Simulation summary

Formula & Space group & System & Method & Remark & Top optical phonon [cm⁻¹] \\
\hline
AsTe$_{2}$ & C2/m & shear strain of +4.5% between the [001] and [010] directions & r²SCAN & without LO-TO splitting & 205 \\